Calculated properties

## monoclinic NiAg₂ (C2/m), at 16 GPa
PBEsol results
average volume per atom: 13.3 Å³ per atom

## hexagonal-diamond Ge
Tersoff (force field) results
B0: 76 GPa
measured: Ge (4-coordinated, Fd-3m): bulk modulus 75 GPa

## rutile VO₂ (P4₂/mnm), +3.6% shear strain between [110] and [001]
r2SCAN results
mean distance to the closest neighbouring atom: 1.902 Å
d_min(V–first shell): 1.892 Å
maximum distance from V to its first-shell neighbors: 1.934 Å

## monoclinic Sc₂BiSbSe₆ (Cm)
r2SCAN+rVV10+SOC results
me*: 0.47 m₀

## tetragonal Fe₃Rh₂ (P4/mmm)
PBEsol results
calculated density: 9.772 g/cm³
mean distance to the closest neighbouring atom: 2.532 Å
lattice parameter a: 2.930 Å
unit-cell edge length c: 14.78 Å
mean bond length between the Rh site and its 12 nearest neighbours: 2.684 Å

## triclinic Cu₃AgPb₂Te₆ (P1), +3% uniaxial strain along [001]
r2SCAN+SOC results
average DOS within approximately ±0.4 eV of the Fermi level: 0.489 states/eV per atom

## monoclinic PCl₅ (P2₁/c)
rVV10 results
arithmetic mean of the Voigt and Reuss shear moduli: 2.30 GPa
Young's modulus (Voigt–Reuss–Hill average): 6.36 GPa
Poisson's ratio from the Hill-averaged bulk and shear moduli: 0.381

## Hf2ZnAl (P4/mmm)
HSE06 results
remark: doubtful: it includes the strain energy of another functional's geometry
relative energy E_rel (reference: Pmmm structure): 4.57 meV/atom